formula & space group & method & result \\
\hline
TlCrGeSe3 & P21/m & r2SCAN+rVV10 & average chromium spin moment with its induced spin polarisation included 3 μB \\
CoCuP$_{2}$O$_{7}$ & P1 & r2SCAN+U & ΔE$_{f}$ -2.0 eV/atom \\
AgK$_{4}$At$_{3}$ & Cmmm & r2SCAN+rVV10 & electron effective mass m$_{e}$* along the c direction 0.29 m₀; effective mass of electrons along the crystallographic b axis 0.68 m₀; m$_{e}$* along a 1.4 m₀ \\
Pa$_{2}$TlK$_{3}$Te$_{6}$ & C2/m & r2SCAN+rVV10 & mean K Bader volume 22.9 Å3; mean Tl Bader volume 32.6 Å3; mean Pa Bader volume 24.1 Å3; mean Te Bader volume 50.4 Å3 \\